Calculated properties

La2(CN2)3 in C2/c, No. 15
functional: DFT-r2SCAN
magnetic moment per atom: 0.00 μB/atom

Cu2TeCl in I-42d, No. 122
functional: r2SCAN+rVV10
magnetic moment per atom: 0.00 μB/atom